First-principles data

crystal & symmetry & method & superconducting temperature by isotropic Eliashberg theory in r2SCAN [K] \\
\hline
Ti₃C₂N & #71 & isotropic Eliashberg theory in r²SCAN & 0.5 \\
Ti₂ZnN & #63 & isotropic Eliashberg theory in r²SCAN & 0.9 \\